Simulation summary

CsAlSe2 [Ama2], (110) surface, 11.0 Å film | r2SCAN+D4 (remark: doubtful: it includes the strain energy of another functional's geometry) | surface energy per unit area 0.5 J/m²
NiF3 [R-3], (11-20) surface, 7.2 Å film | vdW-DF (remark: doubtful: it includes the strain energy of another functional's geometry) | surface energy per unit area 0.8 J/m²
ScVSb [#62], (001) surface, 12.6 Å thick layer | MACE-MPA-0 (machine-learned potential) | surface energy per unit area 1.4 J/m²
Pt2NiSi4 [#166], (10-11) surface, 9.7 Å thick layer | mBEEF (remark: doubtful: it includes the strain energy of another functional's geometry) | surface energy per unit area 1.1 J/m²
Ag8Cu [#148], (0001) surface, 6.9 Å thick layer | DFT-PBEsol | surface energy per unit area 1.0 J/m²
KHBr2 [#140], (100) surface, 7.3 Å thick layer | DFT-HSE06 | surface energy per unit area 0.0 J/m²
BaMgBi2 [#129], (100) surface, 7.0 Å thick layer | DFT-PBEsol | surface energy per unit area 0.7 J/m²
Ba2Cu3BiO6 [#123], (101) surface, 11.0 Å thick layer | TM (remark: doubtful: it includes the strain energy of another functional's geometry) | surface energy per unit area 0.9 J/m²
CoVO4 [#12], (100) surface, 5.5 Å thick layer | DFT-PBEsol | surface energy per unit area 0.8 J/m²
Sr2CuGe2O7 [#113], (100) surface, 8.3 Å thick layer | DFT-r2SCAN | surface energy per unit area 1.6 J/m²
TiW4 [I4/m], (110) surface, 19.9 Å film | DFT-PBEsol | surface energy per unit area 4.1 J/m²
Mg3Ga [#221], (111) surface, 12.4 Å thick layer | PET-OMat-S (machine-learned potential) | surface energy per unit area 0.5 J/m²